Simulation summary

HfZrTa₄Nb₆N₁₂ [Cm, #8] by rev-vdW-DF2 (remark: doubtful: it includes the strain energy of another functional's geometry) → ΔE_mix vs. Pm HfTa₂Nb₃N₆ and Pm ZrTa₂Nb₃N₆ -0.515 meV per atom